{"compound": "Ru2Si", "space_group": "Fm-3m", "method": "CHGNet 0.3.0 (machine-learned potential)", "mean atomic volume [Å3/atom]": 15.2}
{"compound": "trigonal HMgRaSb", "space_group": "P3m1, no. 156", "method": "DFT-r2SCAN", "mean atomic volume [Å3/atom]": 27.4}
{"compound": "trigonal C2CsPtRb", "space_group": "P3m1, no. 156", "method": "HSE12+SOC", "mean atomic volume [Å3/atom]": 28.1}
{"compound": "tetragonal Sn2YZn", "space_group": "P4/nmm, no. 129", "method": "DFT (LDA)", "mean atomic volume [Å3/atom]": 21.8}